Calculated properties

NbO2 (100) surface (No. 12), slab thickness = 18.4 Å / DFT-PBEsol / specific surface energy 1.4 J/m2
MoTaS2Se2 (No. 156), chlorine-on-sulfur substitution (next to 3 Ta), on 1 of 8 sublattice sites / vdW-DF-C09 / electronic density of states near the Fermi level (within about 0.4 eV) 0.255 states/eV per atom
CrCuOS (No. 6), neutral oxygen vacancy (site 1 of 2), 32-atom supercell / DFT-PBEsol / net μ_spin per cell 0.002 Bohr magnetons / largest on-site spin moment 2.699 Bohr magnetons
NbTa2TiC4 (No. 160), silver-on-titanium substitution, on 1 of 4 sublattice sites / DFT-PBE / substitutional energy 7.2 eV
AgKSb2S4 (100) surface (No. 5), slab thickness = 13.6 Å / DFT-PBEsol / VBM depth below vacuum 4.7 eV
SiO2 (010) surface (No. 33), slab thickness = 7.1 Å / DFT-PBEsol / specific surface energy 2.0 J/m2 [measured: SiO2 (phase not stated): mean surface energy = 0.2577 J/m² (powder, filler surface in air, sum of dispersion and polar components, gravimetric wetting measurement)]
ZnTe (No. 216), antimony-on-tellurium substitution, on 1 of 16 sublattice sites / PET-MAD-S 1.6 (machine-learned potential) / substitutional energy 1.4 eV
rocksalt EuO, neutral europium vacancy, 32-atom supercell / DFT-PBEsol / net μ_spin per cell 102.9 Bohr magnetons / largest on-site spin moment 6.493 Bohr magnetons
Sn2Co (101) surface (No. 140), slab thickness = 10.2 Å / DFT-PBE / electronic density of states near the Fermi level (within about 0.2 eV) 0.741 states/eV per atom
alpha-Ti3O5 (001) surface, slab thickness = 9.7 Å / DFT-r2SCAN / electronic density of states near the Fermi level (within about 0.2 eV) 0.441 states/eV per atom
L11 CuNi (No. 166) / DFT-r2SCAN / formation energy per atom 0.0 eV atom⁻¹
cubic ZrN (001) surface, slab thickness = 20.5 Å / DFT-r2SCAN / specific surface energy 1.6 J/m2
CdI2, sulfur-on-iodine substitution in a sheet, in-plane strain ε_xx = ε_yy = +1%, 4.17% S / DFT-HSE06 / VBM depth below vacuum 7.0 eV
TiBaO3 (No. 6), neutral barium vacancy, 30-atom supercell / DFT-r2SCAN / calculated E_gap (HOMO-LUMO) 0.000 eV
L12 Ni3Mn, aluminum-on-nickel substitution, doped with 16.7% aluminum / DFT-PBEsol / ⟨d_NN⟩ (dopant site, 12-fold coordination) 2.519 Å / relative change in volume per atom 4.577 %
ZnNaSb (No. 129) / RPBE / calculated E_gap 0.0 eV
CuLi2Ge (No. 216) / revPBE+D3(BJ) (remark: doubtful: it includes the strain energy of another functional's geometry) / formation energy per atom -0.4 eV atom⁻¹
Na2O (No. 225), neutral copper at an interstitial site, 48-atom host supercell, O-rich regime / MACE-MPA-0+D3(BJ) (machine-learned potential) / formation energy E_f 2.6 eV
GaIn2P2As (No. 44) / DFT-PBEsol / atomic volume 24 Å³ per atom
AgScCs2Cl6 (No. 225), neutral chlorine vacancy, 30-atom cell, chemical potentials of the pure elements / DFT-PBEsol / formation energy E_f 3.7 eV
CuSnO2 (No. 8), freestanding sheet, thickness of 2 layers / rVV10 / cleaving energy 0.5 J/m2
Sc3InGa2Al2O12 (R3) / DFT-PBE / formation energy per atom -2.7 eV atom⁻¹
Nb2CN (No. 164), neutral carbon-on-nitrogen antisite defect, 36-atom cell, chemical potentials of the pure elements / revPBE (remark: doubtful: it includes the strain energy of another functional's geometry) / formation energy E_f 1.6 eV
AlSrGe (11-20) surface (No. 187), slab thickness = 10.8 Å / DFT (LDA) / electronic density of states near the Fermi level (within about 0.2 eV) 0.429 states/eV per atom